Computed values

reaction Rh(acac)(CO)2* → Rh(CH3C(O)CHC(CH2)O)(CO)2* + H* on Rh(111) precovered with 10.2 Si per nm², 1.57 nm² cell, acac: acetylacetonate; rev-vdW-DF2; d(C–H) at the transition state for the bond being cleaved: 1.74 angstrom; ν‡ (magnitude of the imaginary frequency, fixed slab): 657 1/cm; net adsorbate charge at the transition state from Bader analysis: -1.69 e; zero-point energy correction to the forward activation energy: -0.16 eV
reaction Ir(acac)(CO)2* + O* → Ir(CH3C(O)CC(CH3)O)(CO)2* + OH* on Ir(211), acac: acetylacetonate; rev-vdW-DF2; d(C–H) at the transition state for the bond being cleaved: 1.65 angstrom; hydrogen-oxygen distance in the activated complex (bond being formed): 1.08 angstrom; ν‡ (magnitude of the imaginary frequency, fixed slab): 631 1/cm; net adsorbate charge at the transition state from Bader analysis: -1.16 e; zero-point energy correction to the forward activation energy: -0.16 eV